Computed values

(331)-oriented Hf6Ni7Al16 surface [Fm-3m], non-spin-polarized
functional: r²SCAN
surface energy γ: 2.05 J/m^2